Computed values

- Ga5PAs4 (R-3m, rhombohedral), keeping the In5PAs4 lattice: DFT-r2SCAN calculated band gap 0.00 eV [expt.: GaP0.2As0.8 (alloy, F-43m): band gap = 1.67 eV (polycrystal, 1e+17 carriers per cm³, 300 K, direct, electroreflectance)]
- CsHS (P21/m, monoclinic), keeping the CsHSe lattice: DFT-r2SCAN calculated band gap 3.47 eV
- Pb7S5SeTe (R3m, rhombohedral): DFT-HSE06 calculated band gap 0.87 eV
- Fe2Pd3Ni3 (Pmmm): DFT-HSE06 calculated band gap 0.00 eV
- AlSeCl (Pmmn), at 1 GPa: r²SCAN+D3(BJ) (remark: doubtful: two programs disagree under rev-vdW-DF2) calculated band gap 1.60 eV
- ZrTi3Se8 (R-3m, rhombohedral): HSE06+D3(BJ) calculated band gap 0.00 eV
- Hf3Ta4N7 (C2/m, monoclinic): HISS calculated band gap 0.00 eV
- FeCu2Ga (P4/mmm, tetragonal): DFT (LDA) calculated band gap 0.00 eV